formula; space group; functional; result
CrIr2Sn; Fm-3m, No. 225; r²SCAN; "density of electronic states g(E) within roughly 0.2 eV on either side of the Fermi level 0.611 states/eV per atom; mean carrier speed at the Fermi energy 2.477 10⁵ m/s; spin polarization near the Fermi level 94.08 %; maximum spin magnetic moment on a single atom 3.222 Bohr magnetons"
MgAsP; C222; r2SCAN+rVV10; volume per atom 22.5 Å³/atom
PbGe3C2; P3m1, No. 156; r²SCAN; volume per atom 17.9 Å³/atom
CaCuOS; P4/nmm, No. 129; SevenNet-0 (machine-learned potential); volume per atom 19.1 Å³/atom